| Compound | Symmetry | System | Method | Remark | Result |
|---|---|---|---|---|---|
| CpH adsorbed on Mo(110) | - | - | r2SCAN+rVV10//rev-vdW-DF2 | the same calculation in rev-vdW-DF2 missed its lab check | E_ad (negative = bound) -2.81 eV; reaction energy of formation from gaseous CH4 and gaseous H2 3.95 eV |
| bixbyite In2O3 | Ia-3 | P on In's site, charge +2, C2 symmetry, local vibrational mode: the 3rd highest of 4 | PBEsol at r2SCAN's lattice | its lab check passed, but had no case like this | vibrational frequency in the harmonic approximation 841 1/cm |
| gaseous GaMe3 | - | name: trimethylgallium (TMGa) | ωB97M-V//ωB97X-D3(BJ) | not checked against measurements | adiabatic ionisation potential (AIP) 8.58 eV |
| Rh(111) with Sn in a quarter of its top layer | - | - | GGA-PBEsol | the added element's arrangement is assumed | d-band centre of top-layer Rh with respect to E_F -1.82 eV |
| α-cristobalite SiO2(101) with 4.9 single silanols per nm² | - | Sn atom (bonded to 4 O, and to 2 O of the surface) of intact adsorbed Sn(OMe)4, coverage 0.61 per nm² | PBEsol ΔSCF on r2SCAN+rVV10 geometries | not checked against measurements | core-level Sn 3d5/2 binding-energy shift (relative to Sn bonded to 4 O in gaseous Sn(OMe)4) -0.26 eV |
| reaction Al(EtCp)(CH3)* → Al(EtCp)* + CH3* on Al/Ni-terminated NiAl(110) | - | - | RPBE//rev-vdW-DF2 | this method puts whole depositions too far uphill | ΔE_rxn (species adsorbed separately) -0.23 eV |
| wurtzite Zn0.67Mg0.33O with uncompensated vacancies on 6.25% of the O sites | - | stress-free, one quasi-random Zn32Mg16O45 cell | r²SCAN | not checked against measurements | thickness-mode electromechanical coupling coefficient kt² 10.2 % |
| corundum (Al2O3) | - | antimony atom occupying an aluminum lattice site, defect conc. 1E20/cm³, charge 0 | HSE06 (partly with r2SCAN force constants) + T-matrix and Boltzmann transport | the same calculation in r2SCAN missed its lab check | mode-averaged phonon-defect scattering rate at 2 THz with only the interatomic force constants (IFCs) perturbed 0.71 ns⁻¹; mode-averaged phonon-defect scattering rate at 3 THz with only the interatomic force constants (IFCs) perturbed 3.7 ns⁻¹; mode-averaged phonon-defect scattering rate at 4 THz with only the interatomic force constants (IFCs) perturbed 13 ns⁻¹; mode-averaged phonon-defect scattering rate at 6 THz with only the interatomic force constants (IFCs) perturbed 130 ns⁻¹; mode-averaged phonon-defect scattering rate at 8 THz with only the interatomic force constants (IFCs) perturbed 160 ns⁻¹; mode-averaged phonon-defect scattering rate at 12 THz with only the interatomic force constants (IFCs) perturbed 180 ns⁻¹ |
| Si | Fd-3m | ordered alloy formed by replacing 1 out of every 16 Si atoms with Zn, charge-neutral Si15Zn cell with F-43m symmetry, sheared on the (111) plane in the [11-2] direction, remaining stresses relaxed to zero | GGA-PBEsol | - | Cauchy shear stress at 1.4% shear strain 0.44 GPa; Cauchy shear stress at 3.5% shear strain 1.03 GPa; Cauchy shear stress at 7% shear strain 2.07 GPa; Cauchy shear stress at 10.5% shear strain 3.11 GPa; Cauchy shear stress at 14% shear strain 4.04 GPa; Cauchy shear stress at 17.5% shear strain 4.78 GPa |
| hexagonal GaN | - | V(N)-mediated P(N) diffusion, path: the lowest for long-range travel, charge +1 | DD-r2SCAN | not checked against measurements | migration energy barrier 4.68 eV |
| the gas-phase dissociation SiMe(vinyl)⁻ → Si(vinyl) + CH3⁻ | - | - | ωB97M-V//ωB97X-D3(BJ) | not checked against measurements | energy of dissociation at 0 K 3.79 eV |
| rutile TiO2 supercell (8 formula units) containing 1 interstitial H plus 1 Al substituting for Ti | - | -2% biaxially strained (001) film, most favorable arrangement found, P1 structure, a ≤ b in the ideal rutile setting | PBEsol on r2SCAN+rVV10 geometries | not checked against measurements | site-averaged aa component of the O Born effective charge tensor -2.86 e; avg. O Born effective charge (BEC, bb component) -2.92 e; mean O Born charge Z* parallel to the c axis -3.29 e; site-averaged aa component of the H Born effective charge tensor 0.84 e; avg. H Born effective charge (BEC, bb component) 0.63 e; mean H Born charge Z* parallel to the c axis 0.44 e |
| wurtzite GaN alloyed with Li and Ta at 12.5% and 12.5% of the cation sites, respectively | - | zero pressure, one Ga36Li6Ta6N48 SQS | GGA-PBEsol | the same calculation in HSE06 missed its lab check | computed bandgap (counting any defect levels) 0.52 eV |
| Si(001)-2×1 with H background coverage around the reaction site and one Ge atom just beneath that site | - | reaction Si2H6(g) → SiH3* + SiH3* (dissociative adsorption) at the two atoms of one dimer (bare Si and bare Si), A = 2.36 nm² per surface cell | r2SCAN+rVV10 | - | final-state Si–Si bond length for the shorter of the two newly formed bonds 2.34 angstrom; Si–Si interatomic distance in the product geometry, longer of the two new bonds 2.34 angstrom |
| bismuth rhenium oxide (BiRe2O6) | C2/c | relaxed using the r2SCAN functional, b the shortest axis and a the longest | LAK | - | v_F (Fermi-surface average) 3.48 ×10⁵ m/s |
| free-standing (101) slab of tetragonal (P42/nmc) Hf0.5Zr0.5O2 with 6 cation layers | - | indexed on a 3.6 × 3.6 × 5.2 Å cell, Hf and Zr in alternate planes, bare, doped with 1 Sr for Hf and 1 O vacancy per 45 Å² cell, dopants in the outermost cation layer | one-shot HSE06 on r2SCAN+rVV10 orbitals and geometries | not checked against measurements; the doped film is only metastable | doping reaction energy (reactant: rock-salt SrO, by-product: monoclinic HfO2) -2.134 eV per Sr |